At the r2SCAN0 level, Al₇MnY₈O₂₄ in P1̄ (remark: the magnetic order is undecided) shows a largest atomic moment of 3.32 μB and a magnetisation of 0.11 T. According to HSE06, ZrFeSbO₆ in P312 has a largest atomic moment of 4.06 μB, a magnetisation of 0.00 T and a lead of parallel spins over the best other order of -2 meV per magnetic atom.